Relaxed structures from a DFT study of an O vacancy near the interface of amorphous La2O3 on amorphous HfO2

They can include metastable forms and reference structures, such as a clean host or a free molecule. Learned potentials proposed many of the starting structures, and made any amorphous part.

A periodic cell (Hf40La36O133), relaxed in r2SCAN:
209
Lattice="11 0 0 0 11 0 0 0 24.8596" pbc="T T T"
La 1.968 9.146 0.082
La 1.177 4.696 0.34
O 4.435 6.165 0.297
Hf 9.662 7.096 0.322
O 8.273 2.193 0.37
O 0.696 10.816 0.84
O 0.577 7.355 0.861
La 7.625 10.536 0.94
La 4.377 1.934 1.086
O 0.349 2.981 1.523
La 7.542 4.379 1.468
O 8.851 8.468 1.461
O 9.55 5.525 1.605
O 5.898 8.579 1.582
O 2.871 8.558 2.067
O 6.018 0.6 2.279
O 3.827 3.786 2.384
La 4.029 6.017 2.846
La 0.739 0.72 2.939
O 3.229 0.821 3.119
O 6.369 5.749 3.072
La 4.55 9.782 3.233
O 9.446 0.097 3.322
La 0.774 7.949 3.323
La 7.687 7.732 3.452
O 8.15 3.514 3.56
La 10.562 4.285 3.658
O 1.545 5.828 3.68
La 7.591 1.257 4.007
La 3.532 2.753 4.512
O 9.731 7.881 4.495
O 6.574 9.411 4.539
O 1.086 10.02 4.495
O 4.262 4.936 5.048
O 3.865 8.149 4.972
O 5.765 2.252 5.276
La 6.581 4.531 5.307
La 9.882 10.093 5.705
O 7.325 6.664 5.849
O 10.129 4.359 5.867
O 8.451 0.895 6.193
La 2.631 10.501 6.246
La 2.608 6.388 6.331
O 0.687 7.651 6.518
La 9.62 6.558 6.627
La 5.65 8.236 6.558
O 2.792 1.96 6.724
La 0.491 2.648 6.998
O 5.052 10.478 7.125
O 0.571 10.879 7.242
La 6.555 1.23 7.426
O 1.685 4.56 7.7
O 9.147 8.824 7.677
O 3.066 8.721 7.845
O 6.46 3.564 7.896
O 4.344 5.866 7.881
La 3.913 3.516 8.271
La 0.656 8.839 8.553
O 9.622 5.98 8.943
O 5.907 8.138 9.111
O 0.455 2.415 9.382
La 4.357 10.001 9.396
O 7.407 0.218 9.541
O 4.495 1.406 9.535
La 7.681 4.816 9.546
La 8.053 8.918 9.7
La 0.607 4.993 9.947
La 4.008 6.645 9.981
O 1.727 7.11 10.024
O 2.084 10.353 10.029
La 9.701 0.956 10.202
O 2.899 4.07 10.372
O 10.241 9.578 10.435
O 8.905 3.239 10.542
La 2.129 1.47 10.731
O 5.861 4.133 11.118
La 6.185 1.81 11.297
O 3.927 8.605 11.574
O 7.87 5.926 11.74
La 1.319 8.863 11.788
O 8.376 1.134 12.171
O 0.093 1.353 12.219
O 10.817 7.068 12.339
O 7.63 9.518 12.338
O 3.879 1.655 12.359
O 0.943 4.628 12.422
O 4.423 5.917 12.35
La 3.174 3.931 12.775
Hf 6.37 5.165 12.825
La 9.596 3.226 12.868
La 8.699 7.658 13.078
O 2.047 10.736 13.221
O 7.188 3.306 13.33
Hf 4.245 7.718 13.335
O 6.034 0.768 13.608
O 2.238 7.485 13.588
O 6.246 7.202 13.669
Hf 8.03 10.934 13.653
Hf 0.75 6.154 13.82
Hf 3.881 0.383 13.994
Hf 0.418 0.587 14.139
O 9.886 9.877 14.124
O 4.43 9.454 14.425
O 5.232 4.389 14.481
O 9.598 1.533 14.563
O 1.363 2.275 14.628
O 10.593 4.548 14.716
O 7.906 5.828 14.811
O 2.397 5.028 14.88
Hf 6.293 2.46 14.956
O 10.321 7.234 15.009
O 4.201 2.006 15.067
O 7.656 8.982 15.423
O 4.471 7.069 15.481
O 7.498 0.786 15.678
Hf 6.578 7.126 15.742
O 2.73 10.875 15.904
Hf 1.136 3.705 15.968
O 8.072 3.347 16.061
Hf 4.135 4.894 16.123
Hf 9.381 5.409 16.141
Hf 9.723 8.911 16.056
O 10.998 0.028 16.197
Hf 3.969 9.101 16.412
O 5.133 0.029 16.491
Hf 9.297 1.441 16.676
O 5.459 3.026 16.87
O 2.919 3.433 16.874
O 0.396 5.669 16.877
O 8.675 7.182 17.023
Hf 6.842 10.265 17.047
Hf 3.776 1.53 17.171
O 10.687 2.913 17.159
O 5.944 5.58 17.199
O 2.24 8.373 17.169
O 5.777 8.453 17.224
O 8.843 10.432 17.424
Hf 1.457 10.339 17.544
O 3.347 6.044 17.628
O 10.859 8.915 17.725
Hf 7.111 3.665 17.872
O 1.858 1.373 18.04
O 8.765 4.879 18.054
O 7.899 1.816 18.201
Hf 1.427 6.612 18.283
O 3.498 10.305 18.269
O 1.428 4.511 18.989
Hf 4.839 6.259 18.961
O 6.263 10.328 18.992
O 10.122 1.042 19.1
O 4.625 1.691 19.136
Hf 0.583 2.631 19.158
Hf 8.89 6.517 19.189
O 8.476 8.502 19.209
Hf 9.861 10.003 19.32
O 6.85 6.509 19.642
O 10.859 6.955 19.639
O 0.939 10.289 19.558
O 4.463 4.558 19.824
O 7.044 3.425 19.874
Hf 4.48 10.792 19.945
O 2.722 6.647 20.077
O 4.787 7.954 20.072
Hf 6.692 8.627 20.151
Hf 8.444 1.851 20.348
O 9.946 3.29 20.301
O 1.726 2.609 20.829
Hf 5.264 2.842 20.791
Hf 2.436 4.681 20.811
O 8.491 10.747 20.78
O 10.346 9.108 21.24
O 3.166 9.656 21.166
O 9.067 5.861 21.271
O 5.753 9.956 21.411
O 0.647 5.207 21.482
Hf 1.231 9.942 21.472
O 6.715 1.674 21.636
O 4.134 1.062 21.652
Hf 3.62 7.646 21.839
O 7.577 7.945 21.8
Hf 10.825 7.022 21.926
O 3.726 3.506 22.018
Hf 10.115 4.037 22.259
O 6.109 4.24 22.296
O 9.099 2.185 22.408
O 1.545 8.117 22.425
Hf 7.351 5.937 22.48
Hf 8.574 9.568 22.54
O 2.99 5.847 22.58
O 1.082 0.45 22.666
O 5.381 6.692 22.677
Hf 2.479 2.02 22.81
Hf 5.002 10.709 23.125
O 0.65 3.135 23.355
O 8.394 4.391 23.395
O 9.722 8.092 23.374
Hf 7.262 2.562 23.491
Hf 4.501 4.772 23.614
O 10.614 5.747 23.634
O 4.118 8.818 23.651
O 6.71 9.429 23.839
O 9.067 10.744 23.975
O 3.359 0.577 24.112
O 6.062 0.978 24.205
O 3.072 3.397 24.375
O 7.425 6.615 24.436
La 10.474 1.446 24.565
Hf 5.698 7.75 24.649
O 5.855 3.625 24.753

A periodic cell (Hf40La36O133, charge +2), relaxed in r2SCAN:
209
Lattice="11 0 0 0 11 0 0 0 24.8596" pbc="T T T"
La 1.933 9.156 0.039
O 4.5 6.132 0.326
Hf 9.582 7.081 0.267
O 8.242 2.219 0.394
La 1.17 4.776 0.432
O 0.51 7.382 0.817
La 7.59 10.507 0.934
La 4.486 1.962 0.967
O 0.704 10.811 0.98
La 7.281 4.406 1.501
O 9.364 5.46 1.474
O 8.878 8.477 1.488
O 5.95 8.559 1.562
O 0.386 2.926 1.735
O 2.884 8.557 2.018
O 5.941 0.578 2.316
O 4.479 3.683 2.492
La 4.052 6.005 2.824
O 1.618 5.579 2.873
La 0.7 0.696 2.972
O 6.37 5.879 3.16
La 0.845 7.823 3.216
La 4.61 9.715 3.219
O 9.453 0.226 3.422
La 7.793 7.65 3.442
La 10.359 4.452 3.468
O 8.038 3.579 3.602
O 3.077 0.588 3.685
La 7.537 1.31 4.016
O 9.924 6.81 4.136
La 3.705 2.707 4.525
O 0.837 9.868 4.453
O 6.745 9.405 4.554
O 3.916 8.133 4.924
O 4.156 4.983 5.098
O 5.773 2.281 5.349
La 6.499 4.615 5.399
O 10.44 4.157 5.718
La 9.765 10.095 5.762
O 7.431 6.677 5.882
La 2.59 10.465 6.06
O 8.487 0.936 6.206
O 2.636 1.948 6.527
La 2.729 6.464 6.534
O 0.682 7.596 6.461
La 5.763 8.324 6.525
La 9.748 6.367 6.6
O 5.05 10.52 7.043
La 0.478 2.615 7.144
O 0.49 10.916 7.117
La 6.577 1.254 7.495
O 3.055 8.722 7.734
O 9.168 8.726 7.652
O 6.48 3.594 7.832
O 1.745 4.559 7.773
O 4.441 5.811 7.976
La 3.903 3.499 8.333
La 0.656 8.873 8.508
O 9.703 5.706 8.856
O 5.893 8.201 9.067
La 4.319 10.037 9.323
O 0.424 2.43 9.444
O 7.45 0.155 9.528
O 4.59 1.414 9.451
La 7.667 4.782 9.544
La 8.041 8.894 9.728
La 0.696 5.029 10.016
O 1.804 7.141 9.959
O 2.062 10.379 9.977
La 4.114 6.661 10.061
La 9.688 0.912 10.26
O 2.92 3.991 10.409
O 10.26 9.519 10.392
O 8.666 3.077 10.549
La 2.095 1.45 10.852
O 5.841 4.153 11.13
La 6.258 1.828 11.322
O 3.944 8.608 11.576
O 7.854 5.96 11.693
La 1.35 8.84 11.772
O 8.4 1.084 12.226
O 0.091 1.338 12.246
O 3.925 1.631 12.335
O 10.86 7.022 12.302
O 7.666 9.489 12.331
O 0.994 4.599 12.45
O 4.429 5.921 12.382
La 3.224 3.9 12.832
Hf 6.388 5.179 12.837
La 9.602 3.182 12.906
La 8.738 7.634 13.073
O 2.067 10.764 13.176
O 7.199 3.306 13.326
Hf 4.256 7.727 13.36
O 6.052 0.758 13.622
O 2.245 7.498 13.592
O 6.261 7.213 13.672
Hf 8.032 10.88 13.695
Hf 0.777 6.139 13.829
Hf 3.908 0.383 13.992
O 9.914 9.863 14.142
Hf 0.45 0.567 14.188
O 4.444 9.457 14.435
O 5.254 4.403 14.492
O 9.629 1.524 14.589
O 1.375 2.277 14.637
O 10.601 4.536 14.716
O 7.915 5.823 14.789
O 2.407 5.036 14.896
O 4.202 2.027 15.042
Hf 6.305 2.459 14.962
O 10.334 7.221 14.997
O 7.663 9.005 15.402
O 4.484 7.074 15.49
O 7.51 0.797 15.691
Hf 6.6 7.14 15.742
O 2.715 10.878 15.885
Hf 1.144 3.707 15.985
O 8.081 3.358 16.063
Hf 4.149 4.905 16.135
Hf 9.379 5.392 16.136
Hf 9.726 8.89 16.063
O 0.005 0.035 16.223
Hf 3.974 9.107 16.418
O 5.129 0.046 16.475
Hf 9.308 1.439 16.697
O 5.464 3.03 16.866
O 2.931 3.442 16.88
O 0.394 5.671 16.88
O 8.657 7.181 16.997
Hf 6.84 10.287 17.055
Hf 3.773 1.542 17.166
O 10.685 2.926 17.171
O 5.952 5.589 17.222
O 2.245 8.375 17.175
O 5.793 8.471 17.218
O 8.846 10.422 17.421
O 3.35 6.049 17.643
Hf 1.461 10.341 17.552
O 10.864 8.903 17.732
Hf 7.11 3.67 17.873
O 1.857 1.385 18.042
O 8.761 4.888 18.059
O 7.886 1.813 18.206
Hf 1.425 6.628 18.275
O 3.499 10.318 18.256
O 1.423 4.5 18.997
Hf 4.843 6.252 18.973
O 6.255 10.348 18.995
O 10.106 1.049 19.08
O 4.61 1.703 19.135
Hf 0.573 2.626 19.164
Hf 8.893 6.522 19.194
O 8.463 8.502 19.2
Hf 9.852 10.005 19.311
O 10.861 6.955 19.641
O 0.927 10.316 19.56
O 6.851 6.496 19.713
O 4.434 4.558 19.84
O 7.024 3.424 19.872
Hf 4.467 10.806 19.939
O 4.774 7.97 20.045
O 2.704 6.654 20.09
Hf 6.683 8.642 20.147
Hf 8.43 1.855 20.335
O 9.926 3.285 20.317
Hf 5.241 2.848 20.798
Hf 2.416 4.682 20.808
O 8.485 10.756 20.776
O 1.68 2.6 20.869
O 10.338 9.12 21.234
O 3.148 9.671 21.163
O 9.074 5.889 21.258
O 5.733 9.962 21.407
O 0.635 5.199 21.496
Hf 1.213 9.964 21.475
O 6.712 1.688 21.644
O 4.12 1.072 21.657
Hf 3.595 7.665 21.809
O 7.571 7.985 21.803
Hf 10.819 7.022 21.92
O 3.686 3.503 22.042
Hf 10.117 4.027 22.274
O 6.062 4.278 22.25
O 9.12 2.158 22.445
Hf 7.323 5.951 22.398
O 1.531 8.14 22.426
Hf 8.58 9.592 22.535
O 2.965 5.87 22.59
O 1.066 0.425 22.74
O 5.349 6.724 22.658
Hf 2.427 2.042 22.842
Hf 4.981 10.716 23.109
O 8.356 4.399 23.312
O 0.622 3.118 23.425
O 9.711 8.101 23.357
Hf 7.286 2.572 23.467
Hf 4.471 4.806 23.569
O 10.6 5.749 23.643
O 4.098 8.837 23.659
O 6.707 9.446 23.834
O 9.091 10.719 24.026
O 3.349 0.6 24.124
O 6.066 0.966 24.209
O 3.051 3.454 24.44
O 7.412 6.633 24.375
La 10.431 1.463 24.622
Hf 5.694 7.761 24.612
O 5.828 3.595 24.665

A periodic cell (Hf40La36O133), relaxed in r2SCAN:
209
Lattice="11 0 0 0 11 0 0 0 24.8596" pbc="T T T"
La 1.927 9.19 0.031
O 4.441 6.159 0.313
Hf 9.605 7.091 0.288
O 8.248 2.212 0.377
La 1.148 4.775 0.46
O 0.505 7.439 0.828
O 0.662 10.842 0.81
La 7.626 10.534 0.919
La 4.428 1.919 1.078
O 8.794 8.466 1.429
La 7.451 4.383 1.487
O 0.332 2.942 1.55
O 9.505 5.503 1.558
O 5.872 8.558 1.579
O 2.825 8.622 2.027
O 6.027 0.55 2.287
O 4.302 3.715 2.484
La 4.071 5.995 2.842
La 0.771 0.665 2.927
O 1.541 5.612 2.97
O 3.24 0.82 3.116
O 6.413 5.796 3.122
La 4.545 9.758 3.207
O 9.454 0.062 3.336
La 0.83 7.859 3.251
La 7.724 7.747 3.445
O 8.119 3.497 3.567
La 10.522 4.193 3.573
La 7.592 1.219 4.016
O 9.801 7.805 4.444
La 3.593 2.719 4.526
O 1.126 9.947 4.463
O 6.6 9.419 4.556
O 3.914 8.046 4.894
O 4.207 4.946 5.078
O 5.801 2.247 5.323
La 6.565 4.537 5.287
La 9.926 10.055 5.67
O 10.255 4.347 5.819
O 7.363 6.641 5.858
O 8.487 0.847 6.183
La 2.65 10.48 6.222
La 2.73 6.406 6.492
O 0.741 7.569 6.502
La 5.711 8.25 6.522
La 9.669 6.509 6.605
O 2.836 1.917 6.727
La 0.546 2.639 6.979
O 5.071 10.455 7.118
O 0.619 10.812 7.211
La 6.608 1.198 7.436
O 1.75 4.523 7.736
O 9.199 8.789 7.655
O 3.119 8.632 7.79
O 6.518 3.497 7.967
O 4.437 5.774 7.969
La 3.951 3.447 8.316
La 0.676 8.795 8.538
O 9.669 5.959 8.922
O 5.953 8.124 9.096
O 0.506 2.345 9.357
La 4.389 9.946 9.38
O 7.456 0.198 9.536
O 4.518 1.345 9.559
La 7.723 4.81 9.557
La 8.098 8.898 9.683
La 0.621 4.931 9.956
La 4.058 6.59 10.041
O 1.771 7.061 10.012
O 2.125 10.29 9.996
La 9.725 0.959 10.213
O 2.912 3.987 10.414
O 10.282 9.573 10.411
O 9.065 3.312 10.558
La 2.154 1.409 10.741
O 5.888 4.119 11.121
La 6.176 1.791 11.307
O 3.955 8.568 11.578
O 7.845 5.964 11.721
La 1.345 8.834 11.775
O 8.38 1.16 12.161
O 0.112 1.336 12.227
O 10.825 7.069 12.343
O 7.668 9.537 12.33
O 3.899 1.631 12.364
O 0.952 4.628 12.437
O 4.425 5.884 12.383
La 3.166 3.888 12.816
Hf 6.383 5.159 12.834
La 9.629 3.226 12.885
La 8.702 7.667 13.079
O 2.067 10.731 13.203
O 7.203 3.307 13.337
Hf 4.252 7.699 13.354
O 6.049 0.762 13.614
O 2.241 7.486 13.599
O 6.252 7.203 13.678
Hf 8.056 10.954 13.652
Hf 0.755 6.155 13.829
Hf 3.9 0.369 14.007
Hf 0.444 0.576 14.149
O 9.902 9.873 14.13
O 4.436 9.438 14.43
O 5.245 4.386 14.493
O 9.605 1.51 14.558
O 1.359 2.285 14.63
O 10.601 4.55 14.726
O 7.91 5.822 14.803
O 2.4 5.031 14.893
Hf 6.299 2.465 14.958
O 10.32 7.231 15.013
O 4.199 2.014 15.057
O 7.657 8.988 15.417
O 4.478 7.061 15.492
O 7.504 0.795 15.68
Hf 6.591 7.127 15.749
O 2.719 10.871 15.887
Hf 1.14 3.712 15.986
O 8.08 3.353 16.062
Hf 4.144 4.896 16.13
Hf 9.379 5.404 16.143
Hf 9.721 8.908 16.054
O 0 0.037 16.204
Hf 3.969 9.096 16.416
O 5.127 0.03 16.464
Hf 9.301 1.443 16.68
O 5.464 3.023 16.87
O 2.928 3.435 16.88
O 0.394 5.671 16.881
O 8.657 7.18 17.012
Hf 6.839 10.275 17.039
Hf 3.776 1.533 17.17
O 10.682 2.921 17.162
O 5.946 5.578 17.21
O 2.241 8.373 17.176
O 5.781 8.46 17.222
O 8.841 10.434 17.418
Hf 1.456 10.343 17.54
O 3.347 6.044 17.633
O 10.856 8.917 17.72
Hf 7.112 3.666 17.875
O 1.855 1.38 18.031
O 8.765 4.883 18.059
O 7.898 1.819 18.2
Hf 1.425 6.614 18.287
O 3.5 10.319 18.253
O 1.425 4.511 18.989
Hf 4.833 6.253 18.97
O 6.254 10.341 18.98
O 10.117 1.049 19.093
O 4.618 1.7 19.13
Hf 0.579 2.634 19.164
Hf 8.886 6.521 19.193
O 8.468 8.505 19.198
Hf 9.853 10.009 19.311
O 0.933 10.302 19.547
O 10.854 6.964 19.632
O 6.842 6.506 19.654
O 4.442 4.555 19.836
O 7.032 3.426 19.872
Hf 4.473 10.804 19.941
O 2.715 6.649 20.075
O 4.776 7.961 20.059
Hf 6.681 8.634 20.136
Hf 8.44 1.861 20.348
O 9.944 3.297 20.303
O 1.717 2.614 20.836
Hf 5.249 2.846 20.802
Hf 2.425 4.684 20.82
O 8.48 10.757 20.763
O 10.337 9.123 21.23
O 3.157 9.666 21.153
O 9.06 5.879 21.261
O 5.746 9.965 21.399
O 0.635 5.22 21.474
Hf 1.223 9.957 21.461
O 4.129 1.071 21.645
O 6.71 1.68 21.636
Hf 3.609 7.655 21.83
O 7.557 7.959 21.787
Hf 10.813 7.033 21.925
O 3.706 3.504 22.044
Hf 10.121 4.046 22.267
O 6.084 4.255 22.273
O 9.099 2.194 22.406
Hf 7.329 5.942 22.45
O 1.533 8.131 22.413
Hf 8.558 9.583 22.524
O 2.98 5.858 22.574
O 1.077 0.451 22.671
O 5.361 6.707 22.671
Hf 2.45 2.042 22.842
Hf 4.989 10.72 23.113
O 0.65 3.142 23.359
O 8.379 4.403 23.364
O 9.693 8.102 23.353
Hf 7.262 2.573 23.482
Hf 4.476 4.776 23.619
O 10.607 5.765 23.631
O 4.103 8.83 23.64
O 6.697 9.434 23.83
O 9.053 10.765 23.952
O 3.349 0.588 24.103
O 6.057 0.978 24.201
O 3.061 3.433 24.436
O 7.402 6.618 24.41
La 10.453 1.482 24.573
Hf 5.683 7.758 24.631
O 5.855 3.625 24.711

A periodic cell (Hf40La36O133, charge +2), relaxed in r2SCAN:
209
Lattice="11 0 0 0 11 0 0 0 24.8596" pbc="T T T"
La 1.91 9.182 0.044
O 4.491 6.137 0.333
Hf 9.567 7.097 0.28
O 8.231 2.217 0.389
La 1.18 4.8 0.401
O 0.491 7.401 0.847
La 7.583 10.534 0.898
La 4.437 1.926 1.031
O 0.646 10.824 0.961
La 7.215 4.399 1.531
O 9.286 5.513 1.513
O 8.843 8.515 1.459
O 5.908 8.575 1.57
O 0.362 2.986 1.706
O 2.89 8.576 2.011
O 6.027 0.582 2.326
O 4.616 3.731 2.485
La 4.071 6.04 2.814
La 0.759 0.771 2.924
O 1.647 5.609 2.904
O 3.204 0.852 3.121
O 6.382 5.917 3.194
La 4.601 9.771 3.188
La 0.902 7.858 3.257
La 10.35 4.504 3.445
La 7.803 7.687 3.421
O 9.527 0.239 3.509
O 8.038 3.588 3.622
La 7.585 1.308 4.027
O 9.937 6.879 4.126
O 1.018 9.974 4.427
La 3.735 2.729 4.479
O 6.725 9.421 4.556
O 3.886 8.191 4.939
O 4.17 4.998 5.083
O 5.787 2.275 5.357
La 6.519 4.62 5.379
O 10.43 4.191 5.702
La 9.84 10.113 5.76
O 7.445 6.671 5.89
La 2.612 10.368 6.147
O 8.535 0.937 6.243
O 2.58 1.871 6.361
O 0.711 7.657 6.394
La 2.731 6.436 6.52
La 5.78 8.321 6.512
La 9.759 6.403 6.574
La 0.487 2.59 7.079
O 5.036 10.502 7.068
O 0.525 10.85 7.166
La 6.594 1.237 7.484
O 9.172 8.746 7.638
O 1.76 4.52 7.725
O 3.068 8.655 7.792
O 6.506 3.55 7.91
O 4.434 5.773 7.973
La 3.91 3.49 8.342
La 0.635 8.81 8.544
O 9.729 5.821 8.846
O 5.917 8.194 9.052
O 0.521 2.372 9.376
La 4.336 9.989 9.354
O 7.452 0.211 9.537
O 4.512 1.389 9.486
La 7.731 4.802 9.564
La 8.049 8.916 9.72
La 0.646 4.956 10.01
O 1.765 7.088 9.983
O 2.072 10.326 9.988
La 4.067 6.626 10.057
La 9.713 0.951 10.257
O 2.942 4.037 10.401
O 10.256 9.549 10.391
O 9.019 3.279 10.576
La 2.129 1.407 10.832
O 5.896 4.127 11.121
La 6.191 1.81 11.334
O 3.939 8.587 11.57
O 7.803 6.036 11.663
La 1.339 8.837 11.787
O 8.375 1.157 12.184
O 0.099 1.325 12.239
O 10.834 7.042 12.326
O 7.681 9.544 12.32
O 3.925 1.641 12.352
O 4.435 5.906 12.375
O 0.98 4.612 12.452
La 3.197 3.905 12.844
Hf 6.393 5.187 12.831
La 9.633 3.209 12.921
La 8.716 7.675 13.079
O 2.078 10.768 13.175
O 7.203 3.325 13.333
Hf 4.253 7.718 13.357
O 6.052 0.773 13.623
O 2.24 7.497 13.595
O 6.252 7.227 13.678
Hf 8.057 10.946 13.677
Hf 0.76 6.154 13.839
Hf 3.912 0.383 14.014
O 9.918 9.868 14.131
Hf 0.459 0.568 14.188
O 4.431 9.45 14.429
O 5.245 4.415 14.49
O 9.607 1.494 14.571
O 1.341 2.298 14.64
O 10.601 4.558 14.731
O 7.91 5.833 14.781
O 2.399 5.043 14.9
O 4.189 2.043 15.044
Hf 6.299 2.485 14.961
O 10.324 7.236 15.011
O 7.656 9.016 15.402
O 4.473 7.075 15.491
O 7.496 0.815 15.688
Hf 6.594 7.149 15.746
O 2.693 10.883 15.872
Hf 1.135 3.723 16.002
O 8.078 3.368 16.061
Hf 4.143 4.915 16.137
Hf 9.369 5.412 16.14
Hf 9.716 8.911 16.06
O 10.99 0.038 16.221
O 5.108 0.048 16.448
Hf 3.959 9.104 16.414
Hf 9.295 1.448 16.696
O 5.458 3.041 16.868
O 2.925 3.452 16.886
O 0.384 5.68 16.89
O 8.637 7.192 16.998
Hf 6.824 10.299 17.04
Hf 3.764 1.553 17.168
O 10.673 2.93 17.171
O 5.943 5.598 17.222
O 2.23 8.382 17.177
O 5.779 8.481 17.212
O 8.828 10.436 17.421
O 3.341 6.058 17.646
Hf 1.449 10.349 17.551
O 10.849 8.916 17.733
Hf 7.106 3.68 17.876
O 1.846 1.394 18.036
O 8.754 4.899 18.06
O 7.88 1.825 18.205
O 3.49 10.329 18.245
Hf 1.415 6.634 18.286
O 1.41 4.508 19.001
Hf 4.831 6.254 18.979
O 6.236 10.357 18.981
O 10.096 1.058 19.084
O 4.599 1.711 19.133
Hf 0.561 2.632 19.168
Hf 8.88 6.533 19.197
O 8.45 8.512 19.199
Hf 9.839 10.014 19.308
O 10.848 6.968 19.644
O 0.917 10.325 19.559
O 6.837 6.505 19.701
O 4.414 4.562 19.845
O 7.01 3.43 19.872
Hf 4.451 10.814 19.937
O 4.759 7.973 20.049
O 2.688 6.658 20.099
Hf 6.664 8.652 20.137
Hf 8.418 1.865 20.341
O 9.914 3.299 20.312
Hf 5.228 2.856 20.801
Hf 2.401 4.687 20.819
O 8.466 10.764 20.767
O 1.673 2.609 20.867
O 10.325 9.129 21.232
O 3.135 9.677 21.161
O 9.06 5.9 21.262
O 5.72 9.976 21.398
O 0.62 5.215 21.499
Hf 1.2 9.974 21.474
O 4.105 1.081 21.654
O 6.697 1.697 21.65
Hf 3.578 7.668 21.819
O 7.548 7.989 21.792
Hf 10.803 7.035 21.925
O 3.674 3.509 22.052
O 6.047 4.291 22.243
Hf 10.098 4.042 22.269
O 9.107 2.174 22.435
Hf 7.307 5.962 22.405
O 1.514 8.153 22.434
Hf 8.563 9.595 22.519
O 2.945 5.873 22.606
O 1.049 0.439 22.73
O 5.329 6.731 22.664
Hf 2.421 2.046 22.848
Hf 4.963 10.725 23.107
O 8.342 4.407 23.311
O 0.618 3.139 23.413
O 9.689 8.107 23.356
Hf 7.262 2.58 23.478
Hf 4.465 4.801 23.579
O 10.588 5.762 23.655
O 4.078 8.845 23.659
O 6.686 9.452 23.824
O 9.076 10.746 23.985
O 3.325 0.597 24.117
O 6.039 0.97 24.217
O 7.39 6.649 24.372
O 3.044 3.453 24.456
La 10.412 1.484 24.594
Hf 5.676 7.773 24.611
O 5.819 3.6 24.657
